The band of the O-H stretch of weakly hydrogen-bonded OH bonded to Hf and Si (one mode per cell) at the reacting site after the step O-HfBr3* + NH3 → O-HfBr2(NH2)* + HBr (earlier: HfBr4 binds at O-H and loses Br as HBr) on α-cristobalite SiO2(101) with 4.9 single silanols per nm² (1.6 nm² cell) was studied in HSE06-D3(BJ) (remark: such values missed their lab check in r2SCAN+rVV10; the product may have lower forms), where its harmonic wavenumber equals 3735 cm-1.

Within PBEsol, the band of the symmetric N-C stretch of CH3 bonded to N (one mode per cell) at the reacting site after the step O-H* + SiMe2(NMe2)2 → O-SiMe2(NMe2)* + HNMe2 on hydroxylated m-HfO2(-111) surface (OH coverage: 2.3 nm⁻² terminal, 2.3 nm⁻² bridging) (in-plane cell area of 1.3 nm²) (remark: such values missed their lab check in r2SCAN+rVV10; the product may have lower forms) is found to have a harmonic wavenumber of 908 cm-1.

The band of the symmetric Ge-H stretch of GeH3 bonded to Si (2 modes per cell) at the reacting site after the step Ge2H6(g) → GeH3* + GeH3* (at two neighbouring top atoms (bare Si and bare Si)) on otherwise H-covered Si(111) (1.2 nm² cell) was studied in rev-vdW-DF2 (remark: the product may have lower forms), where its harmonic wavenumber (intensity-weighted mean) equals 2043 cm-1.

Within rev-vdW-DF2, the band of the antisymmetric N-H stretch of weakly hydrogen-bonded NH2 bonded to Si (one mode per cell) at the reacting site after the step N-H* + Si(nPr)(OMe)3 → N-Si(nPr)(OMe)2* + MeOH on NH2/NH-terminated β-Si3N4(0001) (6.0 NH2 nm⁻², 6.0 NH nm⁻²) (in-plane cell area of 1.5 nm²) (remark: such values missed their lab check in r2SCAN+rVV10; the product may have lower forms) is found to have a harmonic wavenumber of 3490 cm-1.

Within PBEsol, the band of the rock of CH3 bonded to N (the highest in wavenumber of 3 such; one mode per cell) at the reacting site before the step SiMe3* → SiMe2* + Me* (earlier: SiMe3(NMe2) dissociates at its bond to NMe2) on clean Ru(0001) (in-plane cell area of 1.0 nm²) (remark: such values missed their lab check in r2SCAN+rVV10) is found to have a harmonic wavenumber of 1157 cm-1.